Relaxed structures from a DFT study of interstitial H near the interface of SiO2 on Si(111)

They can include metastable forms and reference structures, such as a clean host or a free molecule. Learned potentials proposed many of the starting structures, and made any amorphous part.

A periodic cell (H7O85Si182, charge -1), relaxed in r2SCAN:
274
Lattice="11.5491 0 0 0 13.3358 0 -0.2515 0.7446 30.4363" pbc="T T T"
Si 9.517 3.596 0.541
Si 7.589 0.169 0.615
Si 9.556 10.226 0.645
Si 5.581 10.293 0.648
Si 11.405 0.246 0.678
Si 1.937 3.42 0.714
Si 0.014 6.864 0.724
Si 3.736 6.913 0.732
Si 1.833 10.251 0.706
Si 3.756 0.359 0.774
Si 5.653 3.579 0.799
Si 7.604 6.832 0.856
Si 7.565 9.145 1.345
Si 7.623 2.434 1.37
Si 11.437 2.479 1.413
Si 1.822 12.495 1.424
Si 1.883 5.687 1.475
Si 9.594 5.777 1.481
Si 3.732 9.132 1.513
Si 11.468 9.11 1.461
Si 9.512 12.438 1.462
Si 5.652 12.486 1.471
Si 5.641 5.795 1.574
Si 3.802 2.477 1.734
Si 7.602 9.148 3.745
Si 7.632 2.458 3.763
Si 11.46 2.48 3.795
Si 1.863 5.759 3.838
Si 9.576 5.788 3.833
Si 11.463 9.129 3.817
Si 1.832 12.485 3.799
Si 5.678 12.481 3.831
Si 9.531 12.464 3.817
Si 5.671 5.808 3.904
Si 3.762 9.143 3.856
Si 3.779 2.477 4.024
Si 1.812 1.353 4.645
Si 9.542 1.358 4.592
Si 7.629 4.684 4.589
Si 11.479 4.68 4.638
Si 1.837 8.004 4.598
Si 5.699 8.048 4.625
Si 9.523 8.031 4.583
Si 3.749 11.375 4.622
Si 7.605 11.353 4.595
Si 11.462 11.359 4.597
Si 5.731 1.353 4.652
Si 3.767 4.707 4.721
Si 1.829 1.361 7.003
Si 5.726 1.364 6.998
Si 9.549 1.371 6.957
Si 3.777 4.713 7.047
Si 7.636 4.706 6.951
Si 11.483 4.701 6.987
Si 1.849 8.027 6.955
Si 9.541 8.041 6.957
Si 5.708 8.055 6.982
Si 3.767 11.381 6.983
Si 7.624 11.365 6.958
Si 11.468 11.372 6.957
Si 9.549 3.595 7.749
Si 1.835 10.252 7.743
Si 7.639 0.246 7.765
Si 11.451 0.249 7.778
Si 3.779 0.269 7.775
Si 1.845 3.589 7.787
Si 5.723 3.596 7.761
Si 3.778 6.945 7.774
Si 7.623 6.929 7.768
Si 11.472 6.933 7.753
Si 5.699 10.276 7.77
Si 9.548 10.263 7.76
Si 3.79 0.283 10.14
Si 7.639 0.26 10.118
Si 11.457 0.261 10.137
Si 1.857 3.607 10.133
Si 5.738 3.61 10.107
Si 9.558 3.614 10.1
Si -0.056 6.946 10.115
Si 3.788 6.946 10.122
Si 7.631 6.947 10.137
Si 1.839 10.257 10.099
Si 5.712 10.287 10.128
Si 9.56 10.281 10.128
Si -0.083 2.498 10.891
Si 3.806 2.531 10.892
Si 7.653 2.483 10.893
Si 1.869 5.83 10.917
Si 5.7 5.822 10.918
Si 9.569 5.841 10.89
Si -0.082 9.156 10.939
Si 3.775 9.172 10.881
Si 7.639 9.181 10.924
Si 1.85 12.48 10.869
Si 5.716 12.504 10.936
Si 9.533 12.494 10.961
Si -0.068 2.514 13.235
Si 7.676 2.493 13.244
Si 3.828 2.572 13.24
Si 9.593 5.857 13.24
Si 3.779 9.18 13.221
Si 1.856 12.479 13.21
Si 1.89 5.84 13.281
Si 5.701 5.822 13.281
Si -0.086 9.159 13.316
Si 7.652 9.2 13.289
Si 5.725 12.52 13.304
Si 9.517 12.515 13.336
Si 1.899 1.4 13.853
Si 5.726 1.44 14.032
Si -0.043 4.731 14.039
Si 7.676 4.725 13.959
Si 5.711 8.071 13.962
Si -0.088 11.409 14.036
Si 3.783 11.389 14.02
Si 9.587 1.417 14.123
Si 9.525 8.041 14.137
Si 1.878 8.064 14.05
Si 3.782 4.755 14.2
Si 7.603 11.391 14.209
Si 1.948 1.392 16.14
Si 7.713 4.71 16.278
Si 5.713 8.081 16.28
Si 5.725 1.479 16.376
Si -0.004 4.76 16.39
Si 1.895 8.08 16.401
Si -0.117 11.426 16.38
Si 3.768 11.387 16.364
Si 9.624 1.458 16.515
Si 9.497 7.998 16.534
Si 7.576 11.392 16.641
Si 3.788 4.777 16.653
Si 3.821 13.625 17.034
Si 1.798 10.317 17.095
Si 0.085 13.674 17.077
Si 1.828 3.495 17.175
Si 5.822 3.706 17.209
Si 7.471 6.843 17.193
Si -0.022 6.979 17.184
Si 9.566 10.241 17.248
Si 7.618 13.722 17.184
Si 9.634 3.727 17.265
Si 3.859 7.098 17.311
Si 5.578 10.2 17.283
H 3.774 13.642 18.513
O 0.537 0.499 18.664
O 1.529 3.027 18.746
O 6.952 6.526 18.744
O 1.679 10.344 18.724
O 7.426 0.704 18.795
O 6.163 3.956 18.81
O 9.748 3.956 18.9
O 4.118 7.49 18.909
O 5.216 9.903 18.877
O 9.782 10.103 18.883
Si 0.204 6.865 19.519
Si 1.216 1.662 19.574
Si 6.591 5.25 19.721
H 1.249 5.874 19.864
Si 4.551 8.764 19.865
O 8.137 11.83 19.89
O 10.29 6.322 20.049
O 0.644 8.322 20.126
Si 8.075 13.415 20.127
O 2.572 1.109 20.249
Si 9.56 4.872 20.246
Si 1.634 9.615 20.163
Si 8.977 10.495 20.233
O 9.556 0.662 20.338
O 7.971 4.965 20.515
O 3.161 9.252 20.546
O 7.923 9.375 20.641
O 5.363 5.473 20.738
O 0.198 1.939 20.786
O 5.582 8.483 21.079
O 1.087 10.712 21.205
O 10.008 10.738 21.437
O 7.229 13.77 21.418
Si 10.649 0.973 21.481
O 4.786 1.33 21.528
O 10.221 4.2 21.534
Si 3.194 1.437 21.7
Si 6.881 9.131 21.871
Si -0.16 11.31 22.028
O 11.324 12.926 21.963
O 2.763 2.926 22.174
Si 6.043 0.835 22.405
Si 5.208 5.61 22.367
O 6.385 10.554 22.533
O 1.27 6.612 22.643
O 10.04 1.853 22.7
O 3.839 6.43 22.727
O 6.526 6.329 22.839
O 2.641 13.726 22.819
Si 10.479 3.418 22.917
O 5.194 4.124 23.023
H 0.431 6.85 23.045
O 7.627 8.35 23.028
O 0.477 3.437 23.293
O 5.598 12.9 23.265
O 6.572 1.971 23.395
O -0.013 10.823 23.548
Si 2.041 3.344 23.573
Si 2.513 6.259 23.636
Si 6.077 11.469 23.816
Si 6.017 3.295 24.131
O 9.752 4.144 24.134
O 2.531 4.737 24.164
Si 7.02 7.193 24.185
Si 2.281 0.632 24.391
O 2.37 2.213 24.679
O 8.393 6.372 24.699
O 4.84 10.953 24.724
O 0.754 13.549 24.664
O 7.296 3.96 24.816
O 7.347 11.688 24.818
H 9.867 13.004 24.841
O 2.302 10.794 24.888
O 2.328 7.108 25.009
Si 0.714 10.533 24.952
Si 8.626 4.828 25.064
O 5.717 6.282 25.091
H 6.779 8.332 25.12
O 5.009 2.871 25.327
O 0.547 8.985 25.322
O 3.324 13.149 25.312
Si 3.569 11.559 25.513
Si 11.106 13.005 25.612
Si 1.446 7.892 26.1
O 0.041 11.51 26.053
Si 7.552 11.911 26.406
O 9.091 4.649 26.619
Si 5.684 6.093 26.664
O 7.577 13.476 26.812
Si 5.059 3.147 26.914
O 8.948 11.221 26.86
O 10.904 13.921 26.919
O 0.325 7.077 26.968
O 3.772 11.329 27.109
O 5.797 4.554 27.188
O 6.977 6.871 27.228
O 2.474 8.528 27.183
O 6.372 11.215 27.238
O 4.327 6.652 27.358
O 3.579 3.204 27.545
O 5.829 1.935 27.658
O 8.384 2.419 27.801
O 10.869 3.09 27.817
O 10.615 9.316 27.817
Si 7.272 1.278 27.916
O 1.503 1.697 27.945
Si 9.363 3.688 27.873
Si 5.027 10.738 27.949
Si -0.098 1.599 28.034
Si 3.765 7.998 28.008
O 4.918 9.13 27.986
O 9.443 6.996 28.11
Si 10.881 7.724 28.075
Si 9.276 10.2 28.064
O 8.032 9.167 28.204
Si 7.929 7.551 28.278
Si 2.646 2.569 28.675
O 9.19 4.408 29.328
O 9.409 11.05 29.437
O 7.307 14.008 29.421
O 11.012 1.004 29.475
O 0.002 7.547 29.534
O 3.351 7.699 29.538
O 5.048 11.266 29.476
O 3.481 1.529 29.613
O 1.967 3.769 29.56
O 7.274 7.201 29.703
H 1.609 10.957 29.651
H 5.232 4.347 29.756

A periodic cell (H7O85Si182, charge -1), relaxed in r2SCAN:
274
Lattice="11.5491 0 0 0 13.3358 0 -0.2515 0.7446 30.4363" pbc="T T T"
Si 9.577 3.695 0.579
Si 7.576 0.235 0.699
Si 11.446 0.326 0.701
Si 1.953 3.49 0.745
Si 0.026 6.953 0.714
Si 3.766 6.981 0.679
Si 1.853 10.318 0.713
Si 9.587 10.307 0.65
Si 5.599 10.38 0.68
Si 3.777 0.428 0.783
Si 5.68 3.639 0.804
Si 7.622 6.893 0.81
Si 7.588 9.208 1.319
Si 7.66 2.513 1.375
Si 1.903 5.768 1.444
Si 1.849 12.557 1.442
Si 11.464 2.545 1.461
Si 5.662 5.861 1.548
Si 9.612 5.867 1.495
Si 3.752 9.187 1.506
Si 11.489 9.184 1.479
Si 9.537 12.515 1.468
Si 5.65 12.552 1.546
Si 3.825 2.542 1.745
Si 7.616 9.188 3.728
Si 7.651 2.508 3.77
Si 11.474 2.521 3.829
Si 1.877 5.808 3.818
Si 9.587 5.843 3.843
Si 11.476 9.174 3.829
Si 1.849 12.525 3.814
Si 9.546 12.509 3.822
Si 5.686 5.853 3.884
Si 3.772 9.176 3.852
Si 5.678 12.523 3.884
Si 3.795 2.518 4.034
Si 9.552 1.397 4.607
Si 7.639 4.73 4.589
Si 11.495 4.729 4.636
Si 1.847 8.041 4.601
Si 5.712 8.086 4.616
Si 9.531 8.079 4.59
Si 3.751 11.4 4.643
Si 7.619 11.388 4.596
Si 11.473 11.401 4.606
Si 1.829 1.39 4.66
Si 5.747 1.4 4.67
Si 3.779 4.753 4.71
Si 1.837 1.378 7.014
Si 5.731 1.385 7.012
Si 9.552 1.388 6.968
Si 3.782 4.735 7.039
Si 7.639 4.728 6.951
Si 11.489 4.724 6.985
Si 1.853 8.044 6.957
Si 5.713 8.071 6.975
Si 9.544 8.064 6.962
Si 3.765 11.39 6.998
Si 7.63 11.379 6.96
Si 11.471 11.391 6.964
Si 9.553 3.613 7.746
Si 3.783 0.28 7.782
Si 7.642 0.256 7.771
Si 11.455 0.264 7.785
Si 1.85 3.607 7.785
Si 5.726 3.616 7.762
Si 7.626 6.946 7.767
Si 3.782 6.961 7.773
Si 11.474 6.951 7.753
Si 1.832 10.262 7.751
Si 5.702 10.286 7.77
Si 9.551 10.28 7.767
Si 7.635 0.248 10.123
Si 3.784 0.271 10.146
Si 11.453 0.253 10.143
Si 1.853 3.6 10.132
Si 5.735 3.604 10.105
Si 9.555 3.608 10.096
Si -0.061 6.942 10.112
Si 3.784 6.94 10.12
Si 7.627 6.941 10.134
Si 1.828 10.248 10.104
Si 5.707 10.274 10.127
Si 9.556 10.275 10.133
Si -0.09 2.488 10.89
Si 3.803 2.518 10.886
Si 7.65 2.471 10.888
Si 1.862 5.822 10.91
Si 5.696 5.812 10.911
Si 9.565 5.832 10.886
Si -0.091 9.145 10.946
Si 3.765 9.163 10.88
Si 7.635 9.17 10.922
Si 1.843 12.465 10.877
Si 5.71 12.486 10.936
Si 9.529 12.483 10.969
Si -0.085 2.479 13.234
Si 3.819 2.534 13.231
Si 7.666 2.457 13.238
Si 9.585 5.827 13.233
Si 3.758 9.151 13.219
Si 1.839 12.442 13.219
Si 1.874 5.81 13.271
Si 5.692 5.791 13.27
Si -0.105 9.127 13.322
Si 7.64 9.167 13.285
Si 5.71 12.477 13.302
Si 9.505 12.481 13.345
Si 1.886 1.365 13.84
Si 7.668 4.69 13.942
Si 5.692 8.04 13.94
Si 5.718 1.393 14.02
Si -0.056 4.694 14.031
Si 3.767 11.353 14.033
Si 9.57 1.378 14.133
Si 1.858 8.028 14.05
Si 9.507 8.004 14.143
Si -0.107 11.368 14.058
Si 3.767 4.719 14.172
Si 7.59 11.351 14.209
Si 1.925 1.331 16.122
Si 7.7 4.641 16.257
Si 5.676 8.027 16.25
Si 5.712 1.389 16.36
Si -0.024 4.693 16.381
Si 1.861 8.016 16.401
Si 3.74 11.328 16.382
Si 11.398 11.354 16.408
Si 9.595 1.384 16.532
Si 9.461 7.932 16.542
Si 3.767 4.712 16.61
Si 7.55 11.32 16.638
Si 3.792 13.571 17.034
Si 5.794 3.618 17.134
Si 1.771 10.249 17.113
Si 0.069 13.607 17.07
Si 1.815 3.431 17.153
Si 7.418 6.773 17.16
Si -0.056 6.905 17.181
Si 7.592 13.632 17.217
Si 9.618 3.651 17.259
Si 3.831 7.023 17.28
Si 5.553 10.129 17.283
Si 9.521 10.166 17.283
H 3.746 13.621 18.512
O 0.56 13.768 18.642
O 1.546 2.969 18.729
O 6.124 3.837 18.74
O 6.827 6.447 18.688
O 1.664 10.262 18.743
O 7.377 0.542 18.83
O 9.749 3.865 18.898
O 4.09 7.391 18.883
O 5.216 9.797 18.877
O 9.685 10.006 18.919
Si 0.179 6.769 19.511
Si 1.21 1.609 19.559
Si 6.518 5.14 19.634
Si 4.54 8.651 19.847
H 1.23 5.782 19.851
O 8.015 11.669 20.004
O 10.279 6.215 20.072
O 0.619 8.229 20.114
Si 9.504 4.783 20.229
Si 1.628 9.509 20.171
Si 8.002 13.271 20.191
O 2.54 1.056 20.277
Si 8.93 10.373 20.309
O 9.514 13.819 20.333
O 7.91 4.907 20.404
O 3.155 9.131 20.539
O 0.115 1.906 20.7
O 5.273 5.284 20.664
O 8.003 9.165 20.81
O 5.582 8.325 21.046
O 1.099 10.578 21.244
Si 10.639 0.873 21.416
O 10.023 10.688 21.44
O 7.202 13.734 21.469
O 4.753 1.191 21.613
O 10.012 4.114 21.585
Si 3.173 1.381 21.728
Si 6.792 9.055 21.903
O -0.14 12.867 21.86
Si -0.138 11.261 22.012
O 2.755 2.905 22.134
Si 5.195 5.358 22.287
Si 5.974 0.571 22.5
O 6.366 10.484 22.461
O 1.455 6.826 22.57
O 10.061 1.722 22.673
O 6.667 5.861 22.674
O 3.99 6.344 22.779
Si 10.432 3.293 22.9
H 0.683 7.263 22.935
O 2.546 13.74 22.863
O 5.116 3.926 23.037
O 0.441 3.482 23.137
O 7.343 8.185 23.169
O 5.55 12.585 23.221
O 6.452 1.721 23.541
Si 1.99 3.374 23.492
Si 2.59 6.317 23.616
O -0.033 10.864 23.556
Si 7.103 6.786 23.906
Si 6.18 11.185 24.023
O 2.447 4.785 24.075
Si 5.948 3.099 24.156
O 9.743 3.868 24.231
Si 2.205 0.699 24.426
O 8.443 6.173 24.608
O 2.268 2.295 24.656
H 6.741 9.947 24.675
O 0.682 13.599 24.691
O 7.223 3.877 24.766
O 4.762 11.023 24.895
O 7.315 12.154 24.874
H 9.786 13.134 24.915
O 5.861 6.67 24.971
O 2.393 7.144 25.009
Si 0.683 10.615 24.973
O 2.24 10.963 24.987
Si 8.613 4.619 25.079
O 0.59 9.035 25.264
O 4.949 2.865 25.407
O 3.268 13.303 25.383
Si 3.531 11.711 25.601
Si 11.041 13.07 25.652
Si 1.5 7.976 26.071
O -0.072 11.549 26.057
Si 7.543 12.163 26.444
Si 5.763 6.354 26.557
O 8.987 4.567 26.658
Si 5.092 3.334 26.938
O 8.912 11.386 26.9
O 7.652 13.704 26.944
O 5.799 4.793 26.969
O 0.381 7.186 26.968
O 10.94 13.983 26.977
O 7.058 7.107 27.116
O 2.497 8.669 27.148
O 4.4 6.908 27.195
O 3.711 11.542 27.222
O 6.361 11.478 27.307
O 3.651 3.408 27.649
O 5.962 2.26 27.761
O 10.937 3.182 27.797
O 10.623 9.441 27.766
O 1.579 1.815 27.895
Si -0.021 1.69 28.035
Si 9.438 3.756 27.98
O 9.479 7.112 28.028
Si 10.913 7.857 28.042
Si 3.811 8.187 27.963
O 4.934 9.337 27.988
Si 5.016 10.957 27.979
Si 7.302 1.433 28.079
Si 9.3 10.35 28.061
O 8.504 2.478 28.209
Si 7.985 7.692 28.257
O 8.072 9.304 28.269
Si 2.689 2.67 28.695
O 9.363 4.606 29.367
O 11.135 1.126 29.5
O -0.01 7.685 29.52
O 3.431 7.761 29.475
O 9.494 11.164 29.45
O 5.037 11.414 29.532
O 7.155 14.05 29.521
O 3.509 1.604 29.62
O 1.956 3.824 29.594
O 7.313 7.246 29.649
H 1.613 11.024 29.658
H 5.258 4.394 29.76

A periodic cell (H7O85Si182, charge -1), relaxed in r2SCAN:
274
Lattice="11.5491 0 0 0 13.3358 0 -0.2515 0.7446 30.4363" pbc="T T T"
Si 9.562 3.622 0.538
Si 7.63 0.196 0.641
Si 11.447 0.278 0.691
Si 1.98 3.434 0.705
Si 0.069 6.881 0.668
Si 3.794 6.944 0.73
Si 1.893 10.268 0.705
Si 9.616 10.25 0.662
Si 3.796 0.37 0.757
Si 5.694 3.591 0.796
Si 7.647 6.85 0.843
Si 5.689 10.315 0.773
Si 7.667 2.458 1.379
Si 11.477 2.505 1.423
Si 1.93 5.707 1.446
Si 7.649 9.146 1.407
Si 11.527 9.117 1.448
Si 1.863 12.511 1.42
Si 9.645 5.801 1.456
Si 3.789 9.154 1.531
Si 5.695 12.524 1.519
Si 9.556 12.46 1.473
Si 5.688 5.807 1.567
Si 3.84 2.484 1.725
Si 7.657 2.461 3.771
Si 11.483 2.485 3.802
Si 1.888 5.761 3.818
Si 9.604 5.792 3.817
Si 7.646 9.139 3.788
Si 11.496 9.122 3.808
Si 1.858 12.485 3.796
Si 9.557 12.464 3.825
Si 5.699 5.806 3.899
Si 3.79 9.143 3.87
Si 5.703 12.496 3.867
Si 3.803 2.473 4.018
Si 1.834 1.351 4.643
Si 9.565 1.355 4.597
Si 7.657 4.685 4.587
Si 11.504 4.685 4.633
Si 1.863 7.999 4.6
Si 5.724 8.04 4.632
Si 9.563 8.021 4.6
Si 3.769 11.376 4.632
Si 7.63 11.353 4.61
Si 11.488 11.352 4.592
Si 5.753 1.362 4.674
Si 3.787 4.705 4.709
Si 7.646 4.687 6.95
Si 1.835 1.343 7.002
Si 5.73 1.349 7.017
Si 9.556 1.349 6.96
Si -0.057 4.686 6.984
Si 3.783 4.695 7.038
Si 1.858 8.007 6.957
Si 5.716 8.032 6.986
Si 9.558 8.017 6.97
Si 7.634 11.345 6.97
Si 11.478 11.348 6.953
Si 3.771 11.363 6.991
Si 9.557 3.571 7.743
Si 1.841 10.229 7.748
Si 3.777 0.249 7.785
Si 7.644 0.224 7.773
Si 11.459 0.223 7.774
Si 1.851 3.57 7.784
Si 5.727 3.581 7.764
Si -0.064 6.91 7.764
Si 3.783 6.921 7.775
Si 7.63 6.906 7.768
Si 9.559 10.239 7.765
Si 5.702 10.253 7.77
Si 1.847 3.572 10.133
Si 5.725 3.574 10.11
Si 9.55 3.569 10.091
Si -0.061 6.909 10.124
Si 3.777 6.908 10.122
Si 7.619 6.905 10.134
Si 1.829 10.219 10.104
Si 5.697 10.246 10.126
Si 9.555 10.239 10.132
Si 7.628 13.553 10.124
Si 11.447 13.553 10.133
Si 3.766 13.58 10.151
Si 7.64 2.44 10.886
Si 3.79 2.492 10.897
Si 11.457 2.451 10.882
Si 1.86 5.793 10.926
Si 5.684 5.782 10.92
Si 9.558 5.792 10.873
Si 3.761 9.13 10.886
Si 7.625 9.138 10.912
Si 1.827 12.434 10.892
Si 5.694 12.462 10.93
Si -0.087 9.117 10.951
Si 9.525 12.45 10.963
Si -0.092 2.448 13.224
Si 7.648 2.43 13.234
Si 3.795 2.516 13.247
Si 9.566 5.786 13.213
Si 3.751 9.124 13.228
Si 1.805 12.412 13.242
Si 1.865 5.793 13.291
Si 5.667 5.766 13.283
Si -0.104 9.103 13.329
Si 7.624 9.141 13.272
Si 5.679 12.461 13.293
Si 9.493 12.452 13.338
Si 1.869 1.338 13.867
Si 7.644 4.662 13.936
Si 5.695 1.376 14.021
Si -0.07 4.663 14.013
Si 5.684 8.015 13.96
Si 3.742 11.329 14.034
Si 9.559 1.354 14.113
Si 1.858 8.011 14.085
Si 9.498 7.967 14.091
Si 11.408 11.334 14.103
Si 3.746 4.697 14.213
Si 7.561 11.336 14.173
Si 1.895 1.305 16.157
Si 7.655 4.619 16.249
Si 5.678 8.013 16.277
Si 5.68 1.388 16.362
Si -0.055 4.669 16.356
Si 1.866 8.015 16.449
Si 3.691 11.307 16.38
Si 9.584 1.372 16.501
Si 9.457 7.884 16.464
Si 11.322 11.308 16.471
Si 7.501 11.325 16.583
Si 3.726 4.7 16.672
Si 3.775 13.545 17.041
Si -0.066 6.879 17.14
Si 0.03 13.57 17.09
Si 1.751 3.407 17.194
Si 5.761 3.612 17.171
Si 9.581 3.638 17.227
Si 7.438 6.753 17.156
Si 1.724 10.251 17.168
Si 7.578 13.637 17.167
Si 3.847 7.027 17.344
Si 5.525 10.14 17.267
Si 9.391 10.084 17.252
H 3.744 13.578 18.521
O 6.938 6.43 18.719
O 0.497 13.743 18.666
O 7.397 0.588 18.778
O 1.389 2.959 18.757
O 6.113 3.854 18.774
O 9.248 9.708 18.844
O 1.636 10.321 18.794
O 9.694 3.862 18.863
O 4.192 7.423 18.93
O 5.215 9.862 18.878
Si 0.128 6.753 19.465
Si 1.126 1.58 19.593
Si 6.554 5.145 19.666
H 1.132 5.729 19.843
Si 4.549 8.735 19.873
O 7.929 11.673 19.913
O 10.197 6.245 19.991
O 0.619 8.198 20.019
Si 7.993 13.266 20.125
O 2.531 1.106 20.238
Si 9.503 4.782 20.2
Si 1.578 9.511 20.204
Si 8.926 10.429 20.273
O 9.475 13.821 20.373
O 7.912 4.843 20.485
O 3.134 9.14 20.522
O 5.309 5.374 20.685
O 0.107 1.78 20.813
O 10.272 10.951 20.87
O 5.598 8.564 21.122
O 8.074 9.415 21.216
O 1.04 10.423 21.368
O 7.109 13.688 21.379
Si 10.562 0.802 21.533
O 4.733 1.417 21.547
O 10.177 4.139 21.493
Si 3.133 1.509 21.677
O 2.699 3.034 22.051
Si 6.728 9.266 22.09
Si 11.349 11.148 22.224
O 11.2 12.827 22.154
Si 5.188 5.563 22.292
Si 6.013 0.912 22.377
O 1.382 7.026 22.568
O 9.921 1.792 22.673
O 6.644 6.143 22.671
O 3.952 6.526 22.733
O 6.213 10.698 22.657
O 2.579 13.86 22.841
Si 10.414 3.328 22.86
H 0.834 7.757 22.866
O 5.084 4.18 23.131
H 10.392 10.37 23.074
O 0.407 3.356 23.247
O 6.645 2.109 23.25
O 5.576 13.098 23.4
Si 1.98 3.456 23.451
O 7.075 8.47 23.482
Si 2.538 6.47 23.555
O 0.899 11.271 23.569
O 2.345 4.925 23.934
Si 6.023 11.657 23.94
Si 7.02 6.948 24.008
Si 6.016 3.303 24.117
O 9.695 4.08 24.088
Si 2.229 0.822 24.403
O 2.444 2.417 24.601
O 8.414 6.379 24.637
O 7.229 4.097 24.802
H 9.833 13.159 24.829
O 0.699 13.878 24.777
O 4.834 11.195 24.924
O 7.37 11.785 24.852
Si 8.651 4.81 25.044
O 5.788 6.659 25.048
O 2.412 7.231 24.991
Si 0.936 10.718 25.038
O 0.62 9.13 25.22
O 5.102 2.778 25.343
O 3.239 13.34 25.359
O 2.429 10.818 25.639
Si 11.072 13.138 25.601
Si 3.629 11.84 25.792
Si 1.447 8.008 26.035
O -0.007 11.636 25.996
Si 7.613 12 26.438
O 9.106 4.677 26.597
Si 5.714 6.289 26.625
O 0.288 7.165 26.836
O 7.528 13.567 26.831
Si 5.083 3.228 26.894
O 9.027 11.343 26.882
O 5.714 4.719 26.996
O 10.835 13.976 26.971
O 7.052 6.984 27.17
O 2.376 8.559 27.248
O 4.379 6.882 27.274
O 6.523 11.206 27.296
O 4.038 11.88 27.364
O 3.607 3.244 27.531
O 5.924 2.153 27.752
O 8.483 2.446 27.813
O 10.941 3.169 27.811
O 10.671 9.387 27.806
O 1.53 1.717 27.918
Si 9.43 3.738 27.874
O 4.79 9.373 27.937
Si 7.313 1.369 27.954
Si -0.076 1.649 28.032
Si 10.928 7.788 28.025
Si 3.737 8.16 28.002
O 9.489 7.052 28.093
Si 9.343 10.286 28.059
Si 5.15 10.938 28.053
O 8.105 9.238 28.183
Si 7.992 7.632 28.271
Si 2.677 2.579 28.657
O 9.23 4.464 29.319
O 7.335 0.731 29.441
O 11.054 1.088 29.494
O 0.068 7.569 29.474
O 3.448 7.76 29.533
O 9.46 11.097 29.455
O 3.516 1.538 29.592
O 2.001 3.774 29.552
H 1.676 10.965 29.649
O 5.302 11.317 29.599
O 7.293 7.274 29.67
H 5.278 4.358 29.751
